compound & symmetry & case & method & remark & result \\
\hline
Na5HCl4 & C2/m & - & OFR2 & doubtful: it includes the strain energy of another functional's geometry & formation enthalpy -1.57 eV/atom \\
CaB2NbO6 & R-3 & neutral Ca vacancy, 40-atom cell & r2SCAN & - & mean radial shift ⟨Δr⟩ of the defect's first neighbours (negative if inward) 0.170 Å; largest atomic shift in the host crystal 0.174 Å \\
CaTi2O4 & Cmcm & Fe incorporated on the Ti sublattice, 1 in 12 & PBEsol & - & substitutional energy 3.56 eV \\
Ba2Zn2AsSbF2 & P4mm & neutral Zn vacancy, 32-atom cell, from the pure elements & r²SCAN+rVV10 & doubtful & defect formation energy 1.34 eV \\